DFT results

- diindium pentatelluride (C2/m), sheet, 2-layer: HSE06+D3 calculated smallest direct gap 1.901 eV